DFT results

With r²SCAN+D3(BJ), we obtain for KTaI6 (C2/m) a volume of 42.2 A^3/atom.